Simulation summary

At the r²SCAN level, a free-standing 2D crystal of GaTe shows an average in-plane Young's modulus Y2D of 63.45 N/m.
According to PBE, Ga substituting for Co in Fe2CoNi [P4/mmm] (12.5% Ga) has an average DOS within approximately ±0.4 eV of the Fermi level of 0.945 states/eV per atom, a spin polarisation near the Fermi level of -36.51 %, a net spin magnetization integrated over the cell of 55.5 μB and a largest local spin magnetic moment μ_spin of 2.512 μB.
At the WC level, the (11-20) surface of WC-type MoP (11.2-Å-thick slab) (remark: doubtful: it includes the strain energy of another functional's geometry) shows a γ_surf of 2.68 J m-2.
According to rev-vdW-DF2, ordered Hf0.25Ti0.75O2 [No. 121] has a calculated bandgap of 2.47 eV.